Computed values

monoclinic Zn<sub>3</sub>HgSe<sub>2</sub>Te<sub>2</sub> [Pm] | Stillinger-Weber (force field) | lowest ω<sub>opt</sub>(Γ) (< 0 if imaginary): 56.74 cm-1
tetragonal PdRuLa<sub>2</sub> [P4/mmm] | DFT (r2SCAN) | cell volume per atom: 23 Å³ per atom
HgZnC4N4S4 [I-4] | DFT (r2SCAN) | lowest ω<sub>opt</sub>(Γ) (< 0 if imaginary): 31.47 cm-1 | ε<sub>∞</sub> (isotropic average): 3.377 | long-wavelength index of refraction (isotropic average): 1.838 | birefringence n<sub>∥</sub> − n<sub>⊥</sub> relative to the optic axis: -0.183
monoclinic BiLaO<sub>2</sub>Se [P2<sub>1</sub>/m] | MS-B86bl | cell volume per atom: 21 Å³ per atom
tetragonal Cr<sub>2</sub>YSiP [I4mm] | PBEsol+DMFT (remark: not the ground state) | largest local d moment surviving at long times in the paramagnet: 1.671 μB | largest instantaneous d-shell magnetic moment: 2.549 μB
orthorhombic Ti<sub>4</sub>N<sub>3</sub> [Cmmm], -2.25% uniaxial strain along [010] | WC | density of electronic states g(E) within roughly 0.2 eV on either side of the Fermi level: 0.503 states/eV per atom
tetragonal Zn<sub>2</sub>Pt<sub>3</sub>W [P4/mmm] | HSEsol | lowest ω<sub>opt</sub>(Γ) (< 0 if imaginary): 53.84 cm-1
Rh2As [Fm-3m] | DFT (PBEsol) (remark: without LO-TO splitting) | highest optical phonon frequency at Γ: 252 cm-1
rhombohedral B<sub>7</sub>P<sub>2</sub>Bi<sub>3</sub>Sb<sub>2</sub> [R3m], at 2.5 GPa | DFT (r2SCAN) | cell volume per atom: 17 Å³ per atom
tetragonal GaNi<sub>2</sub>Cd [P4/mmm] | DFT (PBEsol) | single-crystal elastic constant C13: 132.0 GPa | single-crystal elastic constant C33: 179.9 GPa | single-crystal elastic constant C44: 83.61 GPa | intraband plasma frequency ω<sub>p</sub> (isotropic average): 6.295 eV | in-plane Drude plasma frequency: 6.242 eV | intraband plasma frequency ω<sub>p</sub> (E ∥ c): 6.398 eV
monoclinic SrAsH [P2<sub>1</sub>/m], +1.6% biaxial strain in the (010) plane | DFT (r2SCAN) | computed E<sub>g</sub>^dir: 1.067 eV
tetragonal ordered Mg<sub>0.4</sub>Cd<sub>0.6</sub>Se [I-4m2], -0.5% biaxial strain in the (001) plane | DFT (r2SCAN) | E(ε) − E(0): 0.186 meV/atom | ⟨σ<sub>∥</sub>⟩ (tension positive): -0.219 GPa
monoclinic Cd<sub>3</sub>BeSeTe<sub>3</sub> [Cm], on the lattice of BeZn3SeTe3 | DFT (r2SCAN) | computed band gap E<sub>g</sub>: 1.5 eV
orthorhombic Pt<sub>4</sub>CrV [Pmmm], -3% uniaxial strain along [010] | DFT (r2SCAN) (remark: doubtful) | computed band gap E<sub>g</sub>: 0.0 eV
orthorhombic PtV<sub>2</sub>Si<sub>2</sub> [Immm], on the lattice of V2NiSi2 | hybrid DFT (HSE06) | computed band gap E<sub>g</sub>: 0.0 eV
rhombohedral IrFe<sub>3</sub>Sc<sub>2</sub> [R-3m] | hybrid DFT (HSE06) | density of electronic states g(E) within roughly 0.2 eV on either side of the Fermi level: 0.231 states/eV per atom | degree of spin polarisation around E<sub>F</sub>: 6.75 % | largest local magnetic moment (spin contribution): 3.120 μB